formula  space group  method  result
Cu6ZnAl  Fm-3m  r²SCAN  mean atomic volume 12.0 Å3/atom
(010)-oriented C49 titanium disilicide surface  -  PBE  E_surf 1.68 J m-2
NbNi4Ir  F-43m  PBE  ΔEf -0.27 eV/atom
Lu2PtH2  P-3m1  r²SCAN  net magnetization 0.00 μ_B/atom